Computed values

We ran DFT (LDA) on Co impurity at the hcp Ru (202̄1)[12̄10] symmetric tilt GB (Ru-site substitution, solute areal density 1.39 nm⁻²) (remark: the functionals differ on the solute's moment) and found that its μ(Co solute) is 0.00 μB.
We ran DFT (PBEsol) on cobalt on the Al sublattice at the Σ3 (112)[11̄0] symmetric tilt grain boundary in NiAl with the CsCl structure (4.98 solutes per nm² of boundary) (remark: the solute changed the boundary's structure; the functionals differ on the solute's moment) and found that its μ(Co solute) is 0.35 μB.
We ran DFT (LDA) on Co at the Σ13 (431)[-111] symmetric tilt grain boundary in fcc Cu (substituting for Cu, 3.07 solute atoms per nm²) and found that its μ(Co solute) is 1.34 μB.